Compound & Space group & Theory & Remark & Result & measured \\
\hline
Ti$_{3}$Pt$_{3}$GeSi$_{2}$ & P$\bar{6}$ & MACE-MPA-0 (machine-learned potential) & - & elastic constant C44 95.59 GPa & - \\
barium hafnium sulfide (BaHfS$_{3}$) & P4mm & PET-OMAD-S+D3(BJ) (machine-learned potential) & - & elastic constant C44 34.86 GPa; Poisson's ratio (Hill average) 0.259; longitudinal speed of sound in a polycrystal 5.036 km/s; transverse speed of sound in a polycrystal 2.870 km/s; elastic Debye temperature 331.5 K & - \\
InBNSb & P3m1 & PBE+D3(BJ) & - & elastic constant C44 28.13 GPa; Poisson's ratio (Hill average) 0.287; longitudinal speed of sound in a polycrystal 4.947 km/s; transverse speed of sound in a polycrystal 2.701 km/s; elastic Debye temperature 345.5 K & - \\
ordered W$_{0.5}$Mo$_{0.5}$N & R3 & MACE-MPA-0 (machine-learned potential) & - & elastic constant C44 215.0 GPa & - \\
Fe$_{3}$Ag$_{2}$Co$_{3}$Ga$_{2}$ & P4mm & MACE-MPA-0 (machine-learned potential) & - & elastic constant C44 43.50 GPa & - \\
B2NP & P-6m2 & rev-vdW-DF2 & doubtful & elastic constant C44 9.14 GPa; Poisson's ratio (Hill average) 0.292 & - \\
ordered Cd$_{0.5}$Hg$_{0.5}$Te & P$\bar{4}$m2 & DFT-LDA & - & elastic constant C44 21.97 GPa; Poisson's ratio (Hill average) 0.353; longitudinal speed of sound in a polycrystal 3.071 km/s; transverse speed of sound in a polycrystal 1.463 km/s; elastic Debye temperature 152.9 K & - \\
B1 niobium carbide & - & r²SCAN+rVV10 & - & elastic constant C44 173.4 GPa; Poisson's ratio (Hill average) 0.231; longitudinal speed of sound in a polycrystal 8.799 km/s; transverse speed of sound in a polycrystal 5.206 km/s; elastic Debye temperature 762.9 K & C44 = 150 GPa (rock salt, single crystal), Poisson's ratio = 0.22 (cubic, 293 K), Debye temperature = 740 K (NaCl type, from elastic constants) \\
B2 rhodium aluminide & Pm$\bar{3}$m & DFT (PBE) & - & elastic constant C44 108.6 GPa; Poisson's ratio (Hill average) 0.298; longitudinal speed of sound in a polycrystal 6.306 km/s; transverse speed of sound in a polycrystal 3.381 km/s; elastic Debye temperature 471.8 K & - \\
YNMO (Y$_{2}$NiMnO$_{6}$) & P$\bar{6}$m2 & MACE-MPA-0 (machine-learned potential) & - & elastic constant C44 80.33 GPa & - \\
Hf$_{4}$CN$_{2}$ & I$\bar{4}$m2 & PET-OMat-S (machine-learned potential) & - & elastic constant C44 119.5 GPa; Poisson's ratio (Hill average) 0.248; longitudinal speed of sound in a polycrystal 5.471 km/s; transverse speed of sound in a polycrystal 3.165 km/s; elastic Debye temperature 438.6 K & - \\
In$_{3}$SbAs$_{2}$ & P3m1 & SevenNet-0 (machine-learned potential) & - & elastic constant C44 13.51 GPa; Poisson's ratio (Hill average) 0.346; Vickers hardness (empirical estimate) 2.029 GPa; longitudinal speed of sound in a polycrystal 3.269 km/s; transverse speed of sound in a polycrystal 1.586 km/s; elastic Debye temperature 167.3 K & - \\